PdAuCuSn2 in P3m1, trigonal by GGA-PBEsol -> volume per atom 18.5 Å³/atom
BaSrBiF2 in I4mm, tetragonal by SevenNet-0 (machine-learned potential) -> polycrystalline shear modulus in the Voigt-Reuss-Hill approximation 14.63 GPa, E_Hill 38.35 GPa, C11 49.00 GPa, C12 28.54 GPa, C13 21.64 GPa, C33 63.12 GPa
CoPdPt7 in Fmm2, orthorhombic by EAM (force field) -> volume per atom 14.5 Å³/atom
Y3Ni2AuIn3 in P-62m, hexagonal, (10-10)-oriented surface, 6.5 Å film by r²SCAN -> calculated E_gap 0.00 eV